Simulation summary

ordered Hf₂.₅Ti₀.₅CN₂ (space group C2/m, #12), +1.5% biaxial strain parallel to (001); GGA-PBEsol; atomic volume 12 Å^3/atom
dysprosium pyrosilicate (space group C2/m, #12); SevenNet-l3i5+D3(BJ) (machine-learned potential); bulk modulus B_0 144 GPa